Task: estimate the r²SCAN result for LaY₅Cu₄ (P4/mmm).
Answer: NN Y–Cu separation 2.96 angstrom and La–La nearest-neighbor distance 3.48 angstrom

Q: What does r2SCAN+rVV10 give for AgBi₅Te₈ (F-43m)?
A: The NN Ag–Te separation is 2.82 angstrom and the NN Bi–Te separation is 2.98 angstrom.

Task: estimate the r2SCAN+rVV10 result for Tl₂IBr₃ (Ibam).
Answer: NN I–Br separation 2.72 angstrom and NN Tl–Br separation 3.18 angstrom

Task: estimate the r²SCAN result for Ag₂SnSe₂ (R-3m).
Answer: NN Ag–Se separation 2.72 angstrom and NN Sn–Se separation 3.00 angstrom

Task: estimate the r2SCAN+U result for Sr₄MnPdO₈ (Cmmm).
Answer: NN Mn–O separation 1.89 angstrom, NN Pd–O separation 1.98 angstrom and NN Sr–O separation 2.44 angstrom

Q: What does r²SCAN give for CaMgPt₂Ga (I-4m2)?
A: The NN Mg–Pt separation is 2.60 angstrom, the NN Pt–Ga separation is 2.60 angstrom and the NN Ca–Pt separation is 3.17 angstrom.

Task: estimate the r²SCAN result for Ca4Ni4Si3 (Cmcm).
Answer: NN Ni–Si separation 2.32 angstrom, NN Ca–Si separation 2.87 angstrom and NN Ca–Ni separation 2.88 angstrom

Task: estimate the r²SCAN result for IrSi₆₄ (R-3m).
Answer: Si–Si nearest-neighbor distance 2.32 angstrom and NN Ir–Si separation 2.38 angstrom

Q: What does r²SCAN give for orthorhombic PdSn?
A: The NN Pd–Sn separation is 2.66 angstrom.

Task: estimate the r2SCAN+rVV10 result for K₂ZnTiSe₄ (I-4).
Answer: NN Ti–Se separation 2.39 angstrom, NN Zn–Se separation 2.45 angstrom and NN K–Se separation 3.21 angstrom

Q: What does r²SCAN give for VCo₄Ga₅ (P4/mmm)?
A: The NN Co–Ga separation is 2.46 angstrom and the NN V–Ga separation is 2.75 angstrom.

Q: What does r2SCAN+U give for MgMnO(PO₄) (Cc)?
A: The NN P–O separation is 1.53 angstrom, the NN Mn–O separation is 1.85 angstrom and the NN Mg–O separation is 1.96 angstrom.

Task: estimate the r²SCAN result for Sr₄Ag₃Zn (Pmm2).
Answer: NN Ag–Zn separation 2.76 angstrom, Ag–Ag nearest-neighbor distance 2.87 angstrom, NN Sr–Ag separation 3.30 angstrom and NN Sr–Zn separation 3.31 angstrom

Q: What does r²SCAN give for ScMg₄Cu₅ (P4/mmm)?
A: The NN Mg–Cu separation is 2.69 angstrom and the NN Sc–Cu separation is 2.77 angstrom.

Task: estimate the r2SCAN+rVV10 result for Tl₂ZrBr₆ (R-3).
Answer: NN Zr–Br separation 2.63 angstrom and NN Tl–Br separation 3.33 angstrom

Q: What does r2SCAN+rVV10 give for CsBeCrTe₃ (Cmcm)?
A: The NN Be–Te separation is 2.44 angstrom, the NN Cr–Te separation is 2.77 angstrom and the NN Cs–Te separation is 3.81 angstrom.

Q: What does r2SCAN+rVV10 give for Ca₂InCl₅ (Cmcm)?
A: The NN Ca–Cl separation is 2.68 angstrom and the NN In–Cl separation is 2.91 angstrom.

Task: estimate the r²SCAN result for VFe₄Al₃ (P4/mmm).
Answer: NN V–Fe separation 2.43 angstrom and NN Fe–Al separation 2.50 angstrom

Q: What does r2SCAN+rVV10 give for Tl2PtBr2Cl2 (Pmm2)?
A: The NN Pt–Cl separation is 2.32 angstrom, the NN Pt–Br separation is 2.43 angstrom and the NN Tl–Cl separation is 3.25 angstrom.

Q: What does r²SCAN give for K2Ir(NH3)Cl5 (Pnma)?
A: The NN N–H separation is 1.02 angstrom, the NN Ir–N separation is 2.04 angstrom, the NN H–Cl separation is 2.33 angstrom, the NN Ir–Cl separation is 2.36 angstrom and the NN K–Cl separation is 3.17 angstrom.

Task: estimate the r2SCAN+rVV10 result for Pa₂H₂SeS₂ (R-3m).
Answer: NN Pa–H separation 2.25 angstrom, NN Pa–S separation 2.72 angstrom and NN H–Se separation 2.93 angstrom

Q: What does r2SCAN+U+rVV10 give for Ag5NiCl12 (C2/m)?
A: The NN Ni–Cl separation is 2.37 angstrom and the NN Ag–Cl separation is 2.41 angstrom.

Task: estimate the r²SCAN result for Li₃Pt₂In₃ (R3m).
Answer: NN Li–In separation 2.67 angstrom, NN Pt–In separation 2.74 angstrom and Li–Li nearest-neighbor distance 2.76 angstrom

Q: What does r²SCAN give for RuRhAl₂ (Fm-3m)?
A: The NN Rh–Al separation is 2.58 angstrom and the NN Ru–Al separation is 2.58 angstrom.